Simulation summary

[r²SCAN] Ca2ZnIn2 [C2/m]: compression modulus = 43 GPa
[r²SCAN] Bi(TeO3)F [Pca21]: mean Bi Bader volume = 17.2 Å3, mean Te Bader volume = 17.6 Å3, mean O Bader volume = 14.1 Å3, mean F Bader volume = 14.1 Å3
[r²SCAN] Sc4In3Ge [Pmm2]: unscreened Drude plasma energy = 3.14 eV, minimum unscreened ħω_p over polarizations = 2.47 eV, lowest volume plasmon energy Ep = 13.17 eV, solar absorptance of an opaque sample = 50 %, daylight transmission at 10 nm thickness = 31 %, bandwidth of hyperbolic dispersion = 0.00 eV
[r²SCAN] Gd2HfO5 [Pnma]: volume per atom = 14.7 A^3/atom
[r²SCAN] La2Mn3IrSi4 [P-4m2]: 5d orbital population per La atom (occupied states) = 2.3, mean energy of the filled lanthanum 5d states measured from the Fermi level = -3.03 eV, 4f orbital population per La atom (occupied states) = 0.2, mean energy of the filled lanthanum 4f states measured from the Fermi level = -2.22 eV, 3d orbital population per Mn atom (occupied states) = 5.6, mean energy of the filled manganese 3d states measured from the Fermi level = -3.34 eV
[r²SCAN] GeOSe [P-4]: energy separation between the two highest valence bands = 0.00 eV
[HSE06] Pb3P6O6N8 [P-3]: calculated Eg (direct) = 4.06 eV, calculated SOC-corrected band gap = 3.61 eV, calculated smallest same-k valence-to-conduction gap with SOC = 3.64 eV
[r²SCAN] ErMoC2 [Pnma]: Er 5d contribution to N(EF) in states per eV per Er atom = 0.29, Mo 4d contribution to N(EF) in states per eV per Mo atom = 0.63, C 2p contribution to N(EF) in states per eV per C atom = 0.20